Computed values

Calculations on MnSe (space group P-43m) with r2SCAN+rVV10 yield a heat of formation of -0.9 eV atom⁻¹. In experiments on MnSe (Fm-3m), the formation enthalpy is -154.81 kJ/mol, or -0.80224 eV/atom. Calculations on Sr₃Ge₂O₄Se₃ (space group R3m) with r2SCAN+rVV10 yield a density of 4.66 g/cm3, an E_compound − E_competing phases of 3 meV per atom and a cohesive energy per atom of 4.94 eV atom⁻¹. In the lab, it shows a density of 4.6 g/cm³ (trigonal, X-ray diffraction). Calculations on Fe(SO₄)F (iron fluorosulfate) (space group C2/c) with r2SCAN+U yield a density of 3.42 g/cm3 and an E_compound − E_competing phases of -6 meV per atom. With r²SCAN, we obtain for KGdS₂ (space group R3̄m) a shear modulus μ of 29 GPa and a Young's modulus of 73 GPa. With r2SCAN+rVV10, we obtain for CsCd2Se3 (space group C2) an atomic volume of 33 Å^3/atom. Calculations on Na2PdTe2 (space group C2/m) with r2SCAN+rVV10 yield an atomic volume of 27 Å^3/atom. Calculations on Ca₂AlSbO₆ (space group P2₁/c) with r²SCAN yield a bulk modulus B of 183 GPa. With r²SCAN, we obtain for MgV8O9 (space group C2/m) an atomic volume of 10 Å^3/atom. Calculations on CrTi₃O₆ (space group Ia3̄) with r2SCAN+U+rVV10 yield a largest local moment of 2.53 μ_B, a saturation magnetization of 0.65 T and an E(lowest non-FM order) − E(FM) of 8.6 meV per magnetic atom. Calculations on CaFeVO₅ (space group Pbam) with r²SCAN yield a density of 4.10 g/cm3, an E_compound − E_competing phases of 57 meV per atom and a cohesive energy per atom of 5.75 eV atom⁻¹. Calculations on Sr2(SeO3)(SeO4) (space group P21/m) with r2SCANh yield a calculated band gap of 5.5 eV. Calculations on SrReO₃ (space group R3̄c) with r²SCAN yield a net magnetic moment μ of 0.0 μB/atom. Calculations on Pb₂TiSiO₆ (space group Pmn2₁) with r²SCAN yield a net magnetic moment μ of 0.0 μB/atom. Calculations on K₂Be₂GeSe (space group Imm2) with r2SCAN+rVV10 yield a net magnetic moment μ of 0.0 μB/atom. Calculations on CuVBr₄ (space group Cmcm) (bands: r2scan) with constrained RPA (on r2SCAN's bands without spin) yield an on-site Coulomb repulsion U in the frontier d bands from constrained RPA of 2.3 eV, a cRPA Hund's coupling J for the frontier d bands of 0.37 eV, a frontier d-band interaction-to-bandwidth ratio U/W (cRPA) of 1.81 and an interionic electron-transfer cost normalised to the hopping-induced spread of the orbitals of 2.90. With HSE, we obtain for witherite (barium carbonate) (space group Pnma) a calculated band gap of 6.3 eV.